Simulation summary

When the gas-phase reaction AlH3 → AlH2 + H is calculated with CCSD(T)//PBE0-D3(BJ) (remark: not checked against measurements), the reaction enthalpy at 298 K is 354.6 kJ/mol.

We ran r²SCAN+rVV10 on a wurtzite ZnO (11-20) slab model (space group P63mc, 10 cation layers, no substrate) (without adsorbed species) (remark: not checked against measurements; the k-mesh can miss a band edge) and found that its ionisation energy (mean of both faces) is 6.25 eV, its electron affinity (mean of both faces) is 4.81 eV and its theoretical band gap (counting any surface states) is 1.45 eV.

We ran RPBE on rescaled r²SCAN geometries on a freestanding 1.14-nm-thick (112)-oriented thin film of titanium trialuminide (I4/mmm) (D022 structure, 5 atomic layers) (remark: not checked against measurements) and found that its excess energy over the bulk crystal (0 K) is 0.243 eV/atom and its excess energy per nominal surface area (0 K) is 1.38 J/m².

We ran HSE06 on r²SCAN+rVV10 geometries on layered hexagonal Al$_{0.67}$Sc$_{0.33}$N (layers constrained to be planar) co-doped with 4.17% Be on the cation sublattice and 4.17% O on the anion sublattice (0 GPa, Al$_{30}$Sc$_{16}$Be$_2$N$_{46}$O$_2$ quasirandom supercell, single configuration) (remark: this method missed its lab check) and found that its theoretical band gap (counting any defect levels) is 2.81 eV.

We ran rev-vdW-DF2 on Ni(tmeda)Cl2 adsorbed on Ni/Si-terminated NiSi(111) precovered with 2.6 Si per nm² (1.54 nm² cell, tmeda: tetramethylethylenediamine) (remark: this method missed its lab check on clean surfaces; an adsorbed state may be short-lived; it may split as it lands) and found that its change in adsorption energy from the clean surface (positive if weaker) is 0.31 eV.

When oxygen adatom on a clean ruthenium (10-10) surface (adsorbate loading of 1.09 per nm²) is calculated with vdW-DF2, the shortest bond from adsorbate O to surface Ru is 2.02 Å.

We ran detailed balance with unit sticking on optB88-vdW//rev-vdW-DF2 on CF4 adsorbed on Cu(111) (remark: the same calculation in rev-vdW-DF2 missed its lab check on binding energies) and found that its log10 of the desorption rate constant in s⁻¹ (200 °C) is 13.0, its log10 of the desorption rate constant in s⁻¹ (300 °C) is 13.1 and its log10 of the desorption rate constant in s⁻¹ (400 °C) is 13.2.

When an ordered monolayer of the thiol C8H18S (R-SH → RS* + H*, R = octyl, H* on a surface anion) on adsorbate-free Cu$_2$O(111) is calculated with rev-vdW-DF2 (remark: not checked against measurements; a non-stoichiometric surface may be more stable; a small difference, which magnifies errors; at one density or more, the molecules pull a cation off the surface, and may etch it; at one density or more, includes a rearrangement of the surface), the reaction energy per added molecule (on going from 3.23 to 4.84 per nm², negative if favourable) is -2.2 eV.

We ran LAK + Landauer transport on the Σ11 (113)/[1-10] symmetrical tilt grain boundary in fcc rhodium (remark: the same calculation in r2SCAN missed its lab check) and found that its specific resistance is 0.186 fΩ m², its mean electron reflection probability is 30.7 % and its Landauer conductance per area is 1.652 ×10¹⁵ S/m².

When the reaction SiH3* → SiH2* + H* (decomposition of an adsorbed fragment; the group's H moves to a surface Si atom that is two bonds from its site) at two neighbouring top atoms (Si-SiH3 and bare Si) on 4H-SiC(0001), otherwise H-terminated (surface supercell of 0.98 nm²) is calculated with r²SCAN+rVV10, the zero-point correction to the activation barrier is -0.10 eV and the zero-point correction to the reaction energy is -0.02 eV.

When a Si vacancy near the SiO$_2$/4H-SiC(0001) and (000-1) interfaces (0.7 Å into the 4H-SiC from interface 1, the Si face, (0001), of 4H-SiC against SiO2, at a site bonded to 3 C + 1 O) is calculated with DFT (r2SCAN) (remark: one site in one model; a metastable level in HSE06; includes a wider rearrangement of the stack; its rebonding leaves an atom further out short of a bond; not converged with the cell's size; a broken-symmetry spin state; the same calculation in HSE06 missed its lab check), the transition level above valence band of 4H-SiC (-1/-2) is 1.67 eV.

We ran optB88-vdW//rev-vdW-DF2 on *SiF$_2$I$_2$ → *SiF$_2$I + *I on the Co/Si-terminated CoSi(100) facet (remark: not checked against measurements) and found that its reaction energy (each species adsorbed separately) is -1.53 eV.

We ran PBEsol on HSE06 geometries on $\mathrm{Al_{Si}}$–$\mathrm{Au_{Si}}$ in diamond cubic elemental silicon (charge +1, spin 1/2, about Cs symmetry, nucleus: Si with 3 Si at 2.33 to 2.37 Å and 1 Au at 2.45 Å, 4.12 Å from the atom with the most spin, mean of 2 alike) (remark: rough, as it's sensitive to the k-mesh; the isotropic part lacks core polarization) and found that its isotropic ²⁹Si hyperfine coupling a is -11.1 MHz and its axial ²⁹Si hyperfine coupling b (A∥ = a + 2b) is -6.35 MHz.

We ran DFT (r2SCAN) on an In atom (bonded to 5 O; to 6 O without the defect; 2.83 Å from the defect) at interstitial H (charge +1; as a hydroxyl; nearest metals Ga at 2.3 Å, Zn at 2.4 Å, Zn at 2.6 Å, In at 2.8 Å and In at 2.8 Å) in amorphous InGaZnO$_4$ (remark: such values missed their lab check, which had only other elements; a learned potential made the glass; includes a lasting rearrangement of the glass) and found that its quadrupole coupling C_Q of ¹¹⁵In is 242 MHz and its field-gradient asymmetry η is 0.63.

We ran ωB97M-V//ωB97X-D3(BJ) on O⁺ elimination from IrOI⁺ in vacuum to yield IrI (remark: not checked against measurements; a ground state's spin is unsure; spin-contaminated) and found that its dissociation energy at 0 K is 9.03 eV.

We ran r²SCAN-D4//ωB97X-D3(BJ) on the reactant-side complex along the gas-phase abstraction path from IrCl3 + CH3 to IrCl2 + CH3Cl (spin multiplicity 4) (remark: not checked against measurements; strong spin-orbit coupling is left out) and found that its enthalpy at 298 K relative to the separated reactants is -189.7 kJ/mol.